First-principles data

α-cristobalite SiO2 (101) with silanol number α_OH = 4.9 nm⁻² (single silanols), O atom (in C7H9O3Ru; bonded to 2 O) of the adsorbed product of the step O-Ru(EtCp)* + O3 → O-Ru(EtCpO3)* (earlier: Ru(EtCp)(dmpd) binds at O-H and loses dmpd as Hdmpd; dmpd = 2,4-dimethylpentadienyl), 0.61 nm⁻² coverage
functional: r2SCAN ΔSCF on r2SCAN+rVV10 geometries
remark: not checked against measurements; the product may have lower forms
initial-state part of the O 1s shift (relative to O bonded to 2 O in gaseous O3): -4.74 eV

Ge(100)-(2×1), with one OH and one H on each dimer, and every OH on the same side of the row, O atom (bonded to Mo; accepting an H bond from O; one of 2 alike) of intact adsorbed MoO2Cl2, coverage 0.78 per nm²
functional: r2SCAN ΔSCF on r2SCAN+rVV10 geometries
remark: not checked against measurements
O 1s binding-energy shift excluding final-state relaxation, relative to O bound to Mo in gaseous MoO2Cl2: -0.64 eV

bare (101) surface of anatase TiO2, O atom (bonded to H and O, and to Ti of the surface; donating an H bond to O) of intact adsorbed H2O2, 0.86 nm⁻² coverage
functional: r2SCAN ΔSCF on r2SCAN+rVV10 geometries
ΔBE_initial(O 1s) vs. substrate peak: 2.29 eV

aminated (001) surface of monoclinic HfO2 with 3.8 bridging NH2 and 3.8 bridging OH groups per nm², O atom (bonded to Ru; one of 3 alike) of intact adsorbed RuO4, 0.95 nm⁻² coverage
functional: r2SCAN ΔSCF on r2SCAN+rVV10 geometries
remark: not checked against measurements; the surface is metastable, as it has a lower form
O 1s binding-energy shift excluding final-state relaxation, relative to O bound to Ru in gaseous RuO4: -0.31 eV

clean Si-Co-Si trilayer-terminated CoSi2(111), O atom (bonded to C and Ti) of intact adsorbed Ti(OMe)4, 0.91 nm⁻² coverage
functional: r2SCAN ΔSCF on r2SCAN+rVV10 geometries
remark: not checked against measurements
initial-state part of the O 1s shift (relative to O bonded to C and Ti in gaseous Ti(OMe)4, after adding the adsorbate-free surface's work function): 2.20 eV